First-principles data

Compound & System & Functional & Remark & Highest occupied level of the slab's upper half (relative to vacuum) [eV] & Lowest unoccupied level of the slab's upper half (relative to vacuum) [eV] \\
\hline
AlN(10-10), with one OH on each top Al and one H on each top N, after replacing 2.2 OH per nm² by Cl & 0.93 nm² cell & HSE06//r²SCAN+rVV10 & the starting surface has a lower form & -8.14 & -2.25 \\
initially adsorbate-free β-Si$_{3}$N$_{4}$(0001) surface in a rearranged configuration, with N atoms replaced at an areal density of 4.0 nm⁻², each by 3 Cl & 1.50 nm² surface cell & HSE06//r²SCAN+rVV10 & a rebuilt layer, which a real surface needn't reach & -8.02 & -3.20 \\
HCl-adsorbed bixbyite In$_{2}$O$_{3}$(111) (5.1 HCl/nm², initially bare) & 1.78 nm² surface cell & r²SCAN+rVV10 & a rebuilt layer, which a real surface needn't reach & -7.31 & -5.52 \\
pristine MgO(100) after adsorption of 0.7 HBr/nm² & 1.41 nm² surface cell & r²SCAN+rVV10 & - & -6.16 & -1.73 \\
GaN(0001), with NH2 on three in four of the top Ga atoms and NH3 on the rest, after replacing 2.9 NH2 per nm² by F & 1.05 nm² cell & r²SCAN+rVV10 & the polar slab has an unscreened field & -5.70 & -2.23 \\
hydroxylated wurtzite ZnO(0001) carrying 5.6 μ-OH per nm², after 3.7 HF per nm² were adsorbed & 1.08 nm² surface cell & HSE06//r²SCAN+rVV10 & a rebuilt layer, which a real surface needn't reach; the polar slab has an unscreened field & -7.52 & -4.54 \\
HBr/anatase-TiO$_{2}$(101) (coverage 2.6 nm⁻², clean starting surface) & 1.16 nm² surface cell & r²SCAN+rVV10 & - & -7.33 & -5.62 \\
rearranged OH-bearing amorphous Al$_{2}$O$_{3}$ slab with 5.4 Br atoms per nm² in place of OH & 1.11 nm² surface cell & HSE06//r²SCAN+rVV10 & a rebuilt layer, which a real surface needn't reach; one patch of a glass that a learned potential made & -7.91 & -3.27 \\
HfO$_{2}$($\bar{1}$11) in the monoclinic phase, hydroxylated, with 2.3 atop and 2.3 bridge-site OH per nm² and 3.1 OH per nm² exchanged for F & 1.31 nm² surface cell & HSE06//r²SCAN+rVV10 & - & -8.29 & -2.26 \\
a rearranged form of bare β-Ga2O3(010), after replacing 2.9 O per nm² by 2 Br each & 1.37 nm² cell & HSE06//r²SCAN+rVV10 & a rebuilt layer, which a real surface needn't reach & -7.54 & -3.76 \\